Calculated properties

compound	symmetry	case	functional	remark	result	observed
trigonal Ge₅Si	P31m	Al dopant on a Si site (AlSi), site fraction 1/6	r²SCAN	doubtful	substitution energy 0.22 eV	-
ramsdellite TiO₂	Pnma	As dopant on an O site (AsO) (site 1 of 2), site fraction 1/16	HSE06	doubtful: it includes the strain energy of another functional's geometry	substitution energy 7.18 eV	-
orthorhombic ordered In₀.₈Al₀.₂P₀.₈Sb₀.₂	Imm2	-	HSE06	-	average volume per atom 26.2 A^3/atom	-
LaCoC2	Cc	(010) surface, 8.1 Å film	r2SCAN+rVV10	-	EA 2.91 eV	-
cubic Ni₄AuS₈	F4̄3m	-	HSE06	-	density of states N(E) averaged over approximately E_F ± 0.4 eV 0.391 states/eV per atom	-
monoclinic Pt₂Pd₂Ni₅	C2/m	(100) facet, 10.4 Å thick film	optPBE-vdW	-	net spin moment 0.55 μB per atom	-
MgPb7Se8	C2/m	-	MS-PBEl	-	computed width of the largest electronic gap close to E_F 0.698 eV; computed occupied-unoccupied gap 0.698 eV	-
orthorhombic HfB	Cmcm	-	MACE-MPA-0 (machine-learned potential)	-	formation energy -0.76 eV atom⁻¹	HfB (phase not stated): formation enthalpy -47 kcal/mol (298 K)
hexagonal La₇Rh₃	P6₃mc	Ir dopant on a Rh site (IrRh), site fraction 1/12	PET-OMat-S (machine-learned potential)	-	substitution energy -0.19 eV	-
Mg8Pt2Ni	C2/m	(110) surface, 12.8 Å film	WC	-	computed electronic band gap 0.00 eV	-
rhombohedral In₂Ga₂N₃As	R3m	-	mBEEF	-	computed electronic band gap 0.00 eV	-
orthorhombic ordered Cd₀.₈Hg₀.₂S₀.₈Se₀.₂	Imm2	(010) facet, 6.3 Å thick film	HSE06	-	computed lowest direct bandgap 2.119 eV	-
orthorhombic PtCuAl₆	Pmmm	-	TM	-	density of states N(E) averaged over approximately E_F ± 0.4 eV 0.357 states/eV per atom	-
monoclinic Cd₆TeS₄Se	Cm	-	LDA	doubtful: it includes the strain energy of another functional's geometry	mixing energy relative to Cd₆S₅Se and Cd₆Te₅Se in the Cm structure 17.68 meV atom⁻¹	-
rhombohedral Ba₂LaTaO₆	R3̄	Mg dopant on a Ta site (MgTa), site fraction 1/4	r²SCAN	-	net spin magnetization integrated over the cell 3 μ_B; largest on-site spin moment 0.426 μ_B	-
AlPt27Pd4	Pm-3m	-	r²SCAN	-	density of states N(E) averaged over approximately E_F ± 0.4 eV 1.328 states/eV per atom	-
monoclinic GdNbO₄	C2/c	P dopant on an O site (PO) (3-fold site), site fraction 1/16	HSE06	doubtful: the run may have ended in a false, metastable or unconverged electronic or spin state	net spin magnetization integrated over the cell 29 μ_B	-
monoclinic Ba₂CuAsO	P2₁/m	-	MACE-MPA-0 (machine-learned potential)	-	polycrystalline shear modulus in the Voigt-Reuss-Hill approximation 27.22 GPa; E_VRH 68.70 GPa; Poisson's ratio ν_H in the Hill approximation 0.262; v_L (polycrystal) 3.825 km s⁻¹; shear sound speed (polycrystalline) 2.172 km s⁻¹; elastic Debye temperature θ_D 246.9 K	-
wurtzite SiC	-	Se dopant on a C site (SeC), site fraction 1/36	Hartree-Fock	-	largest on-site spin moment 0.068 μ_B	-
monoclinic Ca₂PtRhSi₂	P2₁/m	-	LDA	-	density of states N(E) averaged over approximately E_F ± 0.4 eV 0.574 states/eV per atom	-
trigonal Hf₃S₅Te	P31m	neutral S-on-Te antisite (STe), 54-atom supercell	HSE06+D3(BJ)	-	computed width of the largest electronic gap close to E_F 1.558 eV; computed occupied-unoccupied gap 1.558 eV	-
tetragonal Co₂PtPd	P4/nmm	-	SevenNet-l3i5 (machine-learned potential)	without LO-TO splitting	highest-frequency Γ mode without LO–TO splitting 267 cm^-1	-
monoclinic SbGaTe₃	P2₁/m	two-dimensional structure, 1 ML	MACE-MPA-0 (machine-learned potential)	doubtful: it includes the strain energy of another functional's geometry	formation energy -0.22 eV atom⁻¹	-
tetragonal Cd₂OS	I4̄2d	-	LDA	-	average volume per atom 19.5 A^3/atom	-